DFT results

With r²SCAN molecular dynamics, we obtain for the recoil ejection of HfCl from the surface of (-111) facet of monoclinic HfO2, bare before replacement of O by 2 Cl at 3.1 nm⁻² (HfCl (bridging ligands included) given a 25.31 eV kick normal to and out of the surface, 4 Hf-O, 1 Hf-Cl and 1 Cl-Hf bonds to the surface, Hf lying 2.33 Å below the top atom, 1.31 nm² lateral cell, 0 K, one MD run) an increase in potential energy at t = 10.63 fs of 1.71 eV, an increase in potential energy at t = 22.72 fs of 4.38 eV, an increase in potential energy at t = 35.86 fs of 6.49 eV, an increase in potential energy at t = 49.74 fs of 8.38 eV, an increase in potential energy at t = 64.61 fs of 10.47 eV and an increase in potential energy at t = 81.33 fs of 11.97 eV.
With r²SCAN+rVV10, we obtain for a surface Si atom (bonded to 3 N, and to Cl of the adsorbate; 0.4 Å above the adsorbate-free surface's top heavy atom; one of 2 alike) beside intact adsorbed HfCl4 on bare β-Si3N4(10-10) (coverage 0.76 per nm²) (remark: partly dissociated, with a bond stretched by over 18%; at best metastable, as a reacted form is lower) a distance from Si to its nearest bonded N neighbour of 1.67 angstrom, a longest Si-N bond distance of 1.77 angstrom and a silicon–chlorine bond distance to the adsorbate of 2.13 angstrom.
With DD-RSH-CAM + a hydrogenic model with r²SCAN's band mass, we obtain for K on the Bi site in rhombohedral bismuth(III) telluride (remark: spin-orbit coupling matters here, and is left out; this method missed its lab check) a (−/0) acceptor level above the valence band of 0.00 eV, a (−/0) acceptor level below the conduction band of 0.70 eV, a (2−/−) double acceptor level above the valence band of 0.00 eV and a (2−/−) double acceptor level below the conduction band of 0.70 eV.
With r²SCAN+rVV10, we obtain for the reaction Mg-O + HCl → Mg-Cl + H-O of one molecule with one Mg-O bond in MgSiO3 in non-crystalline form (reacting bond 1.88 Å, picked for a low product, attacked Mg CN(O) = 4, leaving O CN = 1 Si + 2 Mg, angles to the bond 118°/119°) (remark: a learned potential made the glass; other bonds change too; the molecule splits at another bond first; the attacked bond doesn't fully break) a ZPE correction to ΔE_rxn (relative to the separated gas molecule and glass) of 0.14 eV.
Calculations on the reaction GaCl3(g) + H* → GaCl2* + HCl(g) (exchange with a surface group; the molecule's Cl atom bonds to the surface group's H atom, and the rest of the molecule stays on the surface) at a surface N atom on H-covered AlN(000-1) surface (H atop 3 of 4 outermost atoms, 1.00 nm² lateral cell) with RPBE//r²SCAN+rVV10 (remark: not checked against measurements) yield an E_rxn (non-interacting reactants to non-interacting products) of 0.39 eV.
Calculations on a surface W atom (bonded to H and 10 W, and to Si of the adsorbate; level with the adsorbate-free surface's top heavy atom; one of 2 alike) beside the adsorbed product of the step SiH2* → SiH* + H* (earlier: SiH4 dissociates at its bond to H, then the fragment gives H to the face) on clean (110) surface of tungsten (adsorbate coverage of 0.88 per nm²) with r²SCAN+rVV10 (remark: the product may have lower forms) yield a W-H bond distance of 1.98 angstrom, a shortest W–W bond length of 2.69 angstrom, a longest W–W bond of 3.32 angstrom and a tungsten–silicon bond distance to the adsorbate of 2.46 angstrom.
Calculations on wurtzite AlN with 33.3% Y on the cation sublattice ((0001) layer, -2% biaxial strain, one quasi-random Al32Y16N48 structure, lowest polarization-inversion path found with no constraint on the path, 48 formula units) with r²SCAN+rVV10 yield a V/N_cation at the transition state of 25.10 Å³, a c/a at the transition state of 1.645 and a calculated band gap (at the transition state) of 3.24 eV.
With r2SCAN, we obtain for P on Ru's site in amorphous Ru50Zr50 (mean over sites) (remark: not checked against measurements; a learned potential made the glass) a formation energy of the substitutional atom, bulk P and Ru references of -1.59 eV.
With r²SCAN+rVV10, we obtain for Ga-P co-doped m-Hf0.5Zr0.5O2 (P21/c), 9.38 cat% Ga and 9.38 cat% P (0 GPa, Hf13Zr13Ga3P3O64 quasirandom supercell, single configuration) an average transverse effective charge Z*T of Ga of 3.47 e, an average transverse effective charge Z*T of Hf of 5.13 e, an average transverse effective charge Z*T of Zr of 5.20 e, an average transverse effective charge Z*T of P of 4.08 e and an average transverse effective charge Z*T of O of -2.45 e.
With ωB97M-V/SMD//B3LYP-D4 with 12 explicit outer waters, we obtain for the aqueous-phase displacement of H2O from the [Ba(H2O)9]²⁺ ion by Br⁻ to form [BaBr(H2O)8]⁺ (remark: this method missed its lab check; the method's mean absolute error on like measurements is 2.5 log units) a lg K for complex formation at 25 °C of -1.1 and a ΔG°_rxn(25 °C) of 6.4 kJ/mol.
With HSE06, we obtain for N at an interstitial site in baddeleyite (zirconium oxide) (net magnetization 1 μB (q = 0), 0 μB (q = -1), metastable geometry for q = 0) (remark: one charge is never the lowest (negative U); the host also self-traps holes; such values missed their lab check) a spectral width of the emission at T = 0 K (h⁺ capture, initial q = -1) of 0.57 eV.
Calculations on Ag on the Mg site in periclase (magnesia) (charge 0, spin 1/2, about D4h symmetry, nucleus: Mg with 6 O at 1.99 to 2.12 Å, 4.25 Å from the atom with the most spin, mean of 4 alike) with DD-PBE0 on HSE06 geometries (remark: the isotropic part lacks core polarization) yield an isotropic hyperfine constant a(²⁵Mg) of -0.66 MHz and a b(²⁵Mg) = (A∥ − a)/2 of -0.17 MHz.
With HSE06 on r²SCAN geometries, we obtain for an O atom (bonded to 4 In; 3.26 Å from the defect) at interstitial H (charge -1; as a hydroxyl; nearest metals In at 2.5 Å, In at 2.7 Å, In at 2.9 Å, In at 2.9 Å and In at 3.1 Å) in am-In2O3 (remark: such values missed their lab check; a learned potential made the glass; the structure isn't a minimum in HSE06; it may ionize in a larger cell; metals trap two of the electrons, and in HSE06 such forms are almost never as stable as charge +1) a ¹⁷O C_Q of -3.34 MHz.
With r²SCAN+rVV10, we obtain for TiO2 (structure type α-PbO2) with Ce-for-Ti substitution at a level of 1 Ce per 16 f.u. (sp. gr. C2, zero external stress) (remark: not checked against measurements; the α-PbO2-type cell's phonons weren't tested) a smallest lattice constant of 4.600 angstrom, a second-longest unit-cell edge of 4.924 angstrom, a max(a, b, c) of 5.518 angstrom, a volume per f.u. of 31.24 Å³ and a maximum displacement from an ideal lattice site of 0.35 angstrom.
With r²SCAN+rVV10, we obtain for the band of the rock of CH3 bonded to Al (mixed with the rock of CH3 bonded to Al and Ru; the lower in wavenumber of 2 such; one mode per cell) at the reacting site after the step AlMe3 → AlMe2* + Me* on Ru(0001) with a (2×2) O adlayer at quarter-monolayer coverage in hcp hollows (cell area 1.0 nm²) (remark: not checked against measurements; the product may have lower forms) an out-of-plane IR intensity per cell of 6.6 km/mol.
Calculations on the gas-phase dissociative electron attachment e⁻ + BMe2Ph → BMe2 + Ph⁻ with r²SCAN-D4//ωB97X-D3(BJ) (remark: not checked against measurements) yield a 0 K thermochemical threshold energy of 3.74 eV.